Simulation summary

MACE-MPA-0 (machine-learned potential) gives tetragonal SnSi (I-4m2) an energy of mixing from Sn and Si in the I41/amd structure of 206.6 meV/atom. rSCAN gives tetragonal Sn3Si (P-4m2) (remark: doubtful: the cell and its end members may not have kept one structure) an energy of mixing from Sn and Si in the I41/amd structure of 150.6 meV/atom. GFN1-xTB (tight binding) gives tetragonal SnSi3 (I-42d) (remark: doubtful: the cell and its end members may not have kept one structure) an energy of mixing from Sn and Si in the I41/amd structure of -25.36 meV/atom.